Computed values

With r²SCAN+rVV10 on rev-vdW-DF2 geometries, we obtain for one Ni atom on free-standing monolayer 1H-TaS2 with one Ta vacancy (remark: not checked against measurements; leaving the opening costs more; noisy, as this method makes the sheet falsely magnetic) an out-of-plane migration barrier through the layer from the landing site of 0.27 eV and a penetration barrier through the sheet from the most stable site of 0.38 eV.